DFT results

formula & symmetry & system & functional & static dielectric constant \\
\hline
YInS3 & Pnma & - & r2SCAN meta-GGA & 24 \\
Cs$_2$TeCl$_4$Br$_2$ & I4/mmm & - & GGA-PBEsol & 8 \\
ordered LiAl$_{0.5}$Ga$_{0.5}$S$_{1.5}$Se$_{0.5}$ & P1 & - & GGA-PBEsol & 8 \\
YMg$_2$SbO$_6$ & R3 & at the lattice parameters of YCd$_2$SbO$_6$ & r2SCAN meta-GGA & 17 \\